Simulation summary

formula	symmetry	system	observed	method	remark	result
ordered Cd0.5Zn0.5S	R3m	Cu-for-Zn substitution, 1 in every 7 substituted	-	revPBE	doubtful: the moment doesn't fit the electron count, so bands are partly filled on this k-mesh	net spin magnetic moment per cell 0.851 μ_B; maximum local spin moment 0.261 μ_B
GaLiSe2	R3m	(11-20)-oriented surface, 4.1 Å thick film	-	r²SCAN+D3(BJ)	-	CBM depth below vacuum 3.54 eV
Ge2MoSi2W	P4mm	-	-	GGA-PBE	-	lowest ω_opt(Γ) (< 0 if imaginary) 132.5 cm-1
hexagonal Na3Sb	-	(0001)-oriented surface, 4.7 Å thick film	Na3Sb (P63/mmc): ionisation energy = 3.1 eV (film, effective photoemission threshold of photocathode)	LDA	-	valence band maximum below the vacuum level 2.95 eV
Al3Ni5	Cmmm	Cu-for-Ni substitution (next to 6 Al and 7 Ni), 10% Cu-doped, -2% (001) epitaxial strain ({110} in tetragonal indexing)	-	GGA-PBE	-	DOS near E_F (about ±0.4 eV) 0.505 states/eV per atom
GeNiPdSi	P21	(001)-oriented surface, 5.6 Å thick film	-	r²SCAN	-	work function φ 4.68 eV
Cd6S3Se2Te	P31m	-	-	r²SCAN	-	hole effective mass (harmonic mean over directions) 0.299 mₑ
Al4NiTi	Amm2	(010)-oriented surface, 3.9 Å thick film	-	PET-OMat-S (machine-learned potential)	-	surface energy 1.41 J/m²
Al5GaN6	P3m1	neutral vacancy on the Ga sublattice, 48-atom host supercell	-	GGA-PBEsol	-	mean outward displacement of first-shell atoms from the defect site 0.183 Å; maximum host-atom displacement 0.192 Å
MoReS2Se2	Cm	freestanding sheet, N = 2 layers	-	PBE+D3(BJ)	-	energy of cleavage 0.60 J/m²
GeHf2O8Si	C2/m	-	-	RPBE	-	hole effective mass (harmonic mean over directions) 1.851 mₑ
Li2O6SbTa	R-3	-	-	r²SCAN	-	formation enthalpy -2.38 eV per atom